compound & space group & case & functional & mean outward relaxation of the nearest neighbours around the defect [Å] & largest displacement magnitude among host-lattice atoms [Å] \\
\hline
W$_{2}$Mo & No. 164 & neutral Mo vacancy defect, 27-atom host supercell & PBEsol & -0.013 & 0.027 \\
YSc$_{2}$InN$_{4}$ & No. 119 & neutral N vacancy defect (next to 1 In, 3 Sc and 2 Y), 32-atom host supercell & PBEsol & 0.042 & 0.155 \\
HfZrNb2O8 & I-42m & neutral Hf-on-Nb antisite, 24-atom cell & PBEsol & 0.002 & 0.082 \\
W$_{3}$MoO$_{12}$ & No. 99 & neutral W vacancy defect (site 3 of 3), 32-atom host supercell & PBE & 0.067 & 0.246 \\
cubic GeTe & - & neutral Ge vacancy defect, 32-atom host supercell & PBEsol & 0.005 & 0.038 \\
W$_{4}$S$_{7}$Se & No. 156 & neutral W vacancy defect (site 1 of 4), 48-atom host supercell & PBE+D3(BJ) & 0.002 & 0.079 \\
HgZn5Se6 & Pm & neutral Se vacancy (site 3 of 6), 24-atom cell & r²SCAN & -0.172 & 0.960 \\
BaTiSi3O9 & P-6c2 & neutral Ti-on-Si antisite, 28-atom cell & r²SCAN & 0.167 & 0.232 \\
WZ GaAs & - & neutral As vacancy defect, 36-atom host supercell & PBEsol & -0.197 & 0.379 \\
GeSiC$_{2}$ & No. 156 & neutral C vacancy defect (next to 4 Ge), -1% biaxial strain in the (0001) plane, 32-atom supercell & PBEsol & -0.033 & 0.049 \\
GaAl$_{2}$N$_{3}$ & No. 8 & neutral Ga vacancy defect (site 2 of 2), 36-atom host supercell & PBE & 0.160 & 0.190 \\
In$_{2}$Al$_{5}$As$_{7}$ & No. 119 & neutral As vacancy defect (site 2 of 4), 28-atom host supercell & PBEsol & -0.178 & 1.133 \\
Y$_{2}$ScAlO$_{6}$ & No. 148 & neutral Al vacancy defect, 40-atom host supercell & r²SCAN & 0.149 & 0.547 \\
V$_{2}$MoRu & No. 225 & neutral Mo on the Ru site, 32-atom host supercell & r²SCAN & 0.005 & 0.017 \\
SnGeSi & No. 156 & neutral Ge vacancy defect (next to 3 Ge and 1 Si), 36-atom host supercell & PBE & -0.230 & 0.363 \\
Mg3Zn4O7 & R3m & neutral Mg-on-Zn antisite (site 4 of 4), 42-atom cell & PBE & -0.019 & 0.025 \\